DFT results

formula  space group  method  net spin moment [μB per atom]
CuMgO4Zn2  I-42m  TM  0.1